First-principles data

Formula	Space group	System	Theory	Remark	Conduction-band effective mass [m₀]
SrLu2HfO6	R-3, No. 148	+2% equibiaxial strain in (0001), other strain components zero	PBEsol	-	0.42
Sr4PbTe5	I4/mmm, No. 139	-	LDA	-	0.16
RbKZrCl6	I-4, No. 82	-	LAK	doubtful	2.41
GaBN2	P-6m2, No. 187	under an applied pressure of 1 GPa	rev-vdW-DF2	-	0.53
silicon disulfide (SiS2)	C222_1, No. 20	-	HISS	-	0.77
Ca3MgMo4O16	C2	+4.5% shear strain between [001] and [010]	r2SCAN	doubtful	5.00
CsHgNO3Cl2	P63/mmc	-	LAK	-	0.99
CaAg2C2O6	P-3, No. 147	-	r2SCAN+rVV10	-	0.64
ScGa3Al3N7	Cm, No. 8	-4.5% strain along [010], no Poisson relaxation	PBEsol	doubtful	0.30
Cs3SO4H	P-43m	-	r2SCAN+rVV10	-	0.52
Al2TeSe4	C2/m	on the lattice of Ga2TeSe4	HSE06+D3	-	0.29
CaMgZn2Se4	P1	-	r2SCAN	-	0.20